Compound & System & Functional & Remark & Unit cell parameter a [Å] & b-axis lattice constant [Å] & Unit cell parameter c [Å] & Cell volume divided by the number of formula units [Å3] \\
\hline
Sn-doped anatase TiO2 (1 Sn replacing Ti per 8 f.u.) & 0% biaxially strained (101) film, P-42m structure, axes as in the parent anatase cell & r²SCAN+rVV10 & not checked against measurements & 3.792 & 3.792 & 9.702 & 34.88 \\